With r2SCAN, we obtain for orthorhombic SrNiAl$_4$ (150) in Cmcm (nonmagnetic calculation) a WF of 3.52 eV.

Calculations on LiAsO3 in C2/c with r2SCAN yield an enthalpy of formation of -1.68 eV per atom.

Calculations on cubic V$_3$Co$_{20}$B$_6$ (111) in Fm-3m with r2SCAN yield a surface energy σ of 2.63 J/m².

With r2SCAN, we obtain for monoclinic RbNaTiO$_3$ in C2/c a depth of the electron polaron state below the conduction band minimum of 1.63 eV, an electron self-trapping energy of 0.62 eV and an energy level below the CBM of an electron self-trapped on Ti of 1.63 eV.